Simulation summary

formula, symmetry, case, functional, remark, result
2H-phase WS2 (P63/mmc) with 4.17% Ta-for-W substitution (dopant concentration 7.7×10²⁰ cm⁻³), -, "ordered uncharged dopants in a bulk layered crystal, r2SCAN+rVV10-optimized lattice of the undoped material, spin-orbit effects ignored", r2SCAN on r2SCAN+rVV10 geometries, not checked against measurements, shift of the valence band edge on doping (aligned at the host's cores) 0.082 eV; spectral weight kept by the valence band edge 96 %; share of the valence band edge on Ta 3.1 %; shift of the conduction band edge on doping (aligned at the host's cores) 0.036 eV; spectral weight kept by the conduction band edge 97 %; share of the conduction band edge on Ta 0.6 %
Ni at the coincidence interface of Cu(111) with Si-terminated 3C-SiC(111), -, "one solute atom per 0.72 nm², matched at 13:9 surface cells, rotated by 13.9°, SiC strained by -1.4% and -1.4%", DFT-r2SCAN, "not checked against measurements; an idealized interface, with no sites tried inside the SiC; the conductor would break within itself first", free-surface segregation energy from a substitutional site in bulk Cu (negative if bound) (solute on the Cu fracture surface) 0.04 eV
the reaction SiCl2(CH3)2* → SiCl(CH3)2* + Cl* on W(110), -, -, harmonic transition-state theory on r2SCAN+rVV10//rev-vdW-DF2, the same calculation in rev-vdW-DF2 missed its lab check on barriers, "log10 of the forward rate constant in s⁻¹ (200 °C) 7.8; log10 of the forward rate constant in s⁻¹ (300 °C) 8.6; log10 of the forward rate constant in s⁻¹ (400 °C) 9.2; log10 of the backward rate constant in s⁻¹ (300 °C, per site at unit coverages) -9.3; log10 of the reaction probability per collision from the gas (300 °C) -0.8"
rhodium (Rh), "Fm-3m, No. 225", "exchange of a solute Mo atom with a neighboring Rh vacancy, d = 2.69 Å, Δ(x, y, z) = (0, 0.5, 0.5) in fractional coordinates", r2SCAN + a wind-force scattering model, this method missed its lab check; its sign is often wrong in transition metals, "electron-wind coefficient K, the wind's effective charge times the resistivity (negative if pushed along the electron flow) (current along the jump) 136 μΩ cm"
silicon-rich hydrogenated amorphous silicon nitride (SiN:H) with 13% H (modelled as Si52N56H16), -, "reaction Si-N + H2 → Si-H + H-N of one molecule with one Si-N bond, at one 1.79 Å bond picked as typical, with the attacked Si bonded to 1 H, 2 N and 1 Si, and the leaving N to 3 Si at angles of 108° and 115° to the bond", transition-state theory on r2SCAN+rVV10, not checked against measurements; the glass is a bond-switching model; other bonds change too; no tunnelling or back reaction, "log10 of the prefactor in s⁻¹ (including the zero-point term, 900 °C) 12.0"
amorphous Al2O3 with 7.2 OH per 100 Å² of surface, -, "dicarbonyl(methylcyclopentadienyl)(nitrosyl)molybdenum adsorbed on a full inhibitor layer of acetic acid (bound by AcOH + OH* → C2H3O2* + H2O; 5.4 per nm²), 1.11 nm² periodic slab model", transition-state theory on HSE06-D3(BJ)//r2SCAN+rVV10, not checked against measurements; one patch of a glass that a learned potential made; the reference layer relaxed to a lower form; the slab has a lower form; with estimated vibrations, Arrhenius activation energy of molecular desorption (250 °C) 0.53 eV; log10 of the rate constant of molecular desorption in s⁻¹ (150 °C) 11.5; log10 of the rate constant of molecular desorption in s⁻¹ (250 °C) 12.8
an adlayer of CO on Al/Co-terminated CoAl(110), -, 0.91 nm² cell, rev-vdW-DF2, -, work function (9.9 per nm²) 5.91 eV; mean Bader charge per adsorbate (9.9 per nm²) -0.31 e; work function (11.0 per nm²) 5.88 eV; mean Bader charge per adsorbate (11.0 per nm²) -0.32 e; work function (13.2 per nm²) 5.88 eV; mean Bader charge per adsorbate (13.2 per nm²) -0.33 e
zinc-blende SiGe, F-43m, "interstitial B, an ordered alloy, charge +1, atom: Ge with 1 B at 2.15 Å and 3 Si at 2.43 Å, 2.1 Å from the defect", HSE06 ΔSCF on r2SCAN geometries, such values missed their lab check; one k-point can split like atoms by about 0.3 eV, core-level Ge 2p binding-energy shift (relative to the perfect crystal) 0.37 eV
wurtzite beryllium oxide, -, "antimony atom occupying a beryllium lattice site, Δμ_i = 0 for all elements, relative to the elemental phases", DFT-HSE06, not checked against measurements, formation energy with Fermi level in mid gap 11.20 eV; most stable charge with Fermi level in mid gap 1 e; formation energy with Fermi level at valence band top (charge +3) 0.54 eV; formation energy with Fermi level at valence band top (charge +2) 3.38 eV; formation energy with Fermi level at valence band top (charge +1) 6.42 eV; formation energy with Fermi level at valence band top (charge 0) 12.32 eV
one Pt atom on free-standing pristine monolayer 1H-MoSe2, -, -, r2SCAN+rVV10, this method missed its lab check, "binding energy (at its deepest site, against the free atom, positive if bound) 2.99 eV; energy relative to bulk Pt (at its deepest site) 3.12 eV"
substitutional defect Y_Mo in an unsupported 2H-MoTe2 sheet one monolayer thick, -, -, rev-vdW-DF2, "a lower bound, as the guest's own compounds aren't counted; not checked against measurements", "formation energy when neutral (Mo-rich, with Y from hcp Y) -0.39 eV; formation energy when neutral (Te-rich, with Y from hcp Y) -0.93 eV"
the gas-phase ion-pair formation e⁻ + ZrCl3(NHMe) → ZrCl2(NHMe)⁺ + Cl⁻ + e⁻, -, -, CCSD(T)//ωB97X-D3(BJ), not checked against measurements, thermochemical threshold energy at 0 K 8.42 eV
clean Si(001)-2×1, -, "band of the wag of PH2 bonded to Si (one mode per cell) at the reacting site after the step PH3(g) → PH2* + H* (at the two atoms of one dimer (bare Si and bare Ge)), 2.4 nm² cell", DFT-PBEsol, "not checked against measurements; the product may have lower forms; rough, from few k-points", "infrared intensity (per cell, summed over both in-plane directions) 64 km/mol"
amorphous InGaZnO4 of low density (4.75 g/cm³), -, "O atom (bonded to 1 In, 1 Ga and 1 Zn; 3.23 Å from the defect) at interstitial H (charge -1; as H on metal; nearest metals In at 1.8 Å, Ga at 3.0 Å, Ga at 3.0 Å, In at 3.0 Å and Zn at 3.1 Å)", DFT-r2SCAN, such values missed their lab check; a learned potential made the glass; usually not the lowest form at this charge, quadrupole coupling C_Q of ¹⁷O 5.34 MHz; field-gradient asymmetry η 0.10
the reaction IrF6* + Si* → IrF5* + SiF* on Si-terminated IrSi(011) (axes b < a < c), -, -, harmonic transition-state theory on r2SCAN+rVV10//rev-vdW-DF2, "the same calculation in rev-vdW-DF2 missed its lab check on barriers; the path may rise further; only an estimate, as no saddle converged; further bonds break past the saddle", "log10 of the forward rate constant in s⁻¹ (200 °C, per site at unit coverages) 7.9; log10 of the forward rate constant in s⁻¹ (300 °C, per site at unit coverages) 8.7; log10 of the forward rate constant in s⁻¹ (400 °C, per site at unit coverages) 9.3; log10 of the backward rate constant in s⁻¹ (300 °C, per site at unit coverages) -14.5"
C2H2(a) → 2 CH(a) over Pt(111), -, -, harmonic transition-state theory on optB88-vdW//rev-vdW-DF2, "the same calculation in rev-vdW-DF2 missed its lab check on barriers; no saddle, as the path falls straight to the products", "log10 of the forward rate constant in s⁻¹ (200 °C) 3.0; log10 of the forward rate constant in s⁻¹ (300 °C) 4.7; log10 of the forward rate constant in s⁻¹ (400 °C) 5.9; log10 of the backward rate constant in s⁻¹ (300 °C, per site at unit coverages) -0.9; log10 of the reaction probability per collision from the gas (300 °C) 0.0"
perfect crystal of fcc Cu, -, "minimal cell that admits no slip, under tension along the (210) plane normal at 0 K, no transverse strain or shear, positive stress means tension", DFT-r2SCAN, -, normal stress (at 31.5% strain) 22.7 GPa; normal stress (at 33% strain) 22.6 GPa; normal stress (at 36% strain) 22.5 GPa; normal stress (at 39% strain) 22.4 GPa
"iridium (111) surface, bare before adsorption, with 15.7 × 10¹⁴ H atoms/cm² adsorbed", -, in-plane supercell area: 0.76 nm2, r2SCAN+rVV10, from a provisional projection, "mean H-Ir ICOHP (added H bonded to 3 Ir, in an fcc hollow) -1.65 eV; mean H-Ir bond order ICOBI (added H bonded to 3 Ir, in an fcc hollow) 0.22"
gaseous AlH(vinyl), -, name: hydrido(vinyl)aluminium, ωB97M-V without VV10//ωB97X-D3(BJ), -, dipole moment 0.70 D
the gas-phase ligand exchange AlCl3 + Zn(C2H5)2 → Al(C2H5)Cl2 + Zn(C2H5)Cl, -, -, r2SCAN-D4//ωB97X-D3(BJ), not checked against measurements, reaction enthalpy at 298 K -23.3 kJ/mol
CH3C(O)CHC(CH2)O adsorbed on Co/Si-terminated CoSi(100), -, -, rev-vdW-DF2, this method missed its lab check, "formation energy (against CH4(g), H2O(g) and H2(g)) 3.93 eV"
Mo(110) surface with a 1/2 ML (2×1) oxygen overlayer in threefold sites, -, "surface Mo atom (bonded to 2 O and 10 Mo, and to O of the adsorbate; 1.1 Å below the adsorbate-free surface's top heavy atom) beside reacted CF3COOH (split into C2F3O2 (on Mo) and H (on Mo)), adsorbed at an areal density of 0.89/nm²", RPBE ΔSCF on r2SCAN+rVV10 geometries, "its lab check passed, but had no case like this; other products may be lower", "core-level Mo 3d5/2 binding energy (from the Fermi level, calibrated to one measured line) 228.30 eV; core-level Mo 3d5/2 binding-energy shift (relative to the substrate's own line) 0.41 eV"
α-quartz SiO2, P3221, "vacancy of Si next to interstitial H, charge +1, spin 1, about C1 symmetry, nucleus: Si with 4 O at 1.61 to 1.70 Å, 3.7 Å from the atom with the most spin", DFT-HSE06, -, net spin on the atom (in its Voronoi cell) 0.000 electrons
gaseous BCl2(acac)⁺, -, "doublet, cation of: (acetylacetonato)dichloroborane", ωB97X-D3(BJ), -, B-Cl distance (center to ligand) 1.880 Å; B-O distance (center to ligand) 1.423 Å; Cl-B-Cl angle 85 degrees; Cl-B-O angle 113 degrees; O-B-O angle 116 degrees
excess Li atom in borophosphosilicate glass with B/Si = 3/14 and P/Si = 2/14, -, "q = +1, mean over supercells", DFT-r2SCAN, the glass is a bond-switching model, Bader charge of Li (at the transition state of migration) 0.92 e; net spin moment (at the transition state of migration) 0 μB; distance from Li to its nearest atom (at the transition state of migration) 1.95 Å; strain energy of the glass (at the transition state of migration) 0.69 eV
amorphous In-Ga-Zn-O (In:Ga:Zn = 1:1:2), -, "O atom (bonded to 2 Ga and 1 Zn at 1.82 to 2.06 Å), quenched, defect-free, sample ID 2", r2SCAN with semicore states, such values missed their lab check; a learned potential made the glass, quadrupole coupling C_Q of ¹⁷O -4.56 MHz
gaseous RhHCl2, -, name: dichlorohydridorhodium, PBE0-D3(BJ)//ωB97X-D3(BJ), a ground state's spin is unsure, electronic energy of the singlet relative to the triplet 0.19 eV
C3H4O3²⁻(aq), -, "singlet; ligand, in any protonation state: L-lactate", ωB97M-V/SMD//B3LYP-D4 with 12 explicit outer waters, -, mean total intrinsic atomic orbital charge on the outer waters -0.75 e
tetragonal (P4mm) PbTiO3(001) sandwiched between short-circuited V(001) electrodes, -, "single-domain PbO-terminated slab, 17 cation layers thick, bcc V constrained to the slab's in-plane lattice, abrupt contacts", PBEsol on r2SCAN+rVV10 geometries, "the same calculation in r2SCAN+rVV10 missed its lab check; the electrode is strained by up to 7.9%; carriers spilled into the film in r2SCAN+rVV10, so barriers and fields reflect a pinned band edge, not the interface; includes any change in the interface's bonding", change in the electron barrier on polarization switching (pointing away from the electrode minus toward it) -0.03 eV
tungstenite (tungsten disulfide), "P63/mmc, No. 194", germanium atom occupying a sulfur lattice site, DFT-HSE06, -, "distance from the Ge atom to its nearest neighbour, W (charge 0) 2.53 Å; displacement of the Ge atom from the lattice site (charge 0) 0.28 Å; distance from the Ge atom to its nearest neighbour, W (charge -1) 2.52 Å; displacement of the Ge atom from the lattice site (charge -1) 0.19 Å"
gaseous Zr(NEtMe)3, -, name: tris(ethylmethylamido)zirconium, B2GP-PLYP-D3(BJ)//ωB97X-D3(BJ), not checked against measurements, vertical ionization energy 5.04 eV; adiabatic ionization energy (the cation is rearranged) 4.62 eV
the aqueous cleavage of the Si-O bond of SiF3-OSi(OH)3 (a cluster model of SiO2) by OH⁻, -, "3 further explicit waters, etchant at 1 mol/L, associative path", LC-ωPBE-D3(BJ)/SMD//B3LYP-D4, this method missed its lab check; the change with temperature is unreliable, "log10 of the Eyring rate per bond in s⁻¹ (80 °C, 1 mol/L of etchant) 2.9"